DFT results

Within DD-PBE0 on HSE06 geometries, Ga-site Cr in wurtzite GaN (No. 186) (charge 0, spin 3/2, about C1 symmetry, nucleus: Ga with 4 N at 1.94 to 1.95 Å, 3.21 Å from the atom with the most spin) (remark: the isotropic part lacks core polarization) is found to have an A_iso(⁶⁹Ga) of 31.9 MHz and an axial hyperfine coupling constant b of ⁶⁹Ga (with A∥ = a + 2b) of 1.49 MHz.